Calculations on NaWS3 (space group P-1) with G0W0 with spin-orbit coupling yield a calculated band gap of 2.5 eV.
With r2SCAN+D4, we obtain for Lu₂Te₃ (space group No. 70) a cell volume per atom of 33 Å³ per atom.
With r²SCAN, we obtain for cubic perovskite CsHgF3 (space group Pm-3m) an enthalpy of formation of -2.2 eV/atom.
Calculations on a Sn₂Ti(112̄1) slab (space group No. 180) with RPBE yield an adsorption energy of intact N₂ (RPBE) of -0.59 eV.